K2PaF7 (C2/c) by HSE06, on the structure from r2SCAN, of the electrons alone, at long wavelengths -> birefringence at the HSE06 level 0.021, n_HSE06 1.506
(211) TiB surface (Pnma) by DFT-r2SCAN -> work function φ 3.8 eV
double perovskite NiMnIn2O6 by r2SCAN+U -> energy gain ΔE of the spin-spiral (SS) state vs. the lowest collinear state 0.0 meV per magnetic atom, spin-spiral twist rate q 0 ° per nm, deviation from collinearity of the nearest mutually rotated spins in the spin spiral 0.00 °, fraction of the spin-twist energy cost canceled by competing exchange interactions 35 %
Y2Zn3 (Cmcm) by DFT-PBEsol -> modulus of elasticity in shear 33 GPa, elastic modulus (E) 84 GPa